* amorphous TiO2 surface with an OH density of 4.1 nm⁻², reaction O-H* + MoO2Cl2 → O-MoO2Cl* + HCl at a full inhibitor layer of acetylacetone (enol) (bound by Hacac + OH* → C5H7O2* + H2O; 2.0 per nm²), less one molecule per cell,, cell footprint 1.46 nm², gas pressure set to 10 Pa: transition-state theory on optB88-vdW//r2SCAN+rVV10 (remark: not checked against measurements; from a constrained structure, not a true saddle; one patch of a glass that a learned potential made; with estimated vibrations) log10(net TOF / s⁻¹) at 250 °C, without competing reactions 3.6, log10(net TOF / s⁻¹) at 400 °C, without competing reactions 2.7, log10(net TOF / s⁻¹) at 550 °C, without competing reactions 2.1
* bare W(110), reaction MoCl5 → MoCl4* + Cl* at a full inhibitor layer of benzaldehyde (bound by benzaldehyde → C7H5O* + ½ H2; 2.0 per nm²), 1.48 nm² cell, gas at 10 Pa: transition-state theory on r2SCAN+rVV10 (remark: not checked against measurements; an unconfirmed saddle; other bonds change too; the inhibitors move aside, over an unknown barrier; the product can fall back, so it assumes a further step that takes 1 s; with estimated vibrations) log10(net TOF / s⁻¹) at 250 °C, without competing reactions -11.8, log10(net TOF / s⁻¹) at 400 °C, without competing reactions -9.0, log10(net TOF / s⁻¹) at 550 °C, without competing reactions -7.8